compound; space group; system; method; remark; mean electron mass [electron masses]
orthorhombic Ba3PbSn4O12; Pmm2, orthorhombic; -; DFT (PBE); -; 0.34
orthorhombic strontium selenogallate; Cccm, orthorhombic; +2.4% biaxial strain in the (010) plane; r2SCAN meta-GGA; -; 0.41
monoclinic CdZnW2O8; P2, monoclinic; +1.5% biaxial strain in the (100) plane; DFT (PBEsol); doubtful; 1.98
cubic Ba2TiMnO6; Fm-3m, cubic; -; PBEsol+U; "not the ground state; doubtful"; 0.39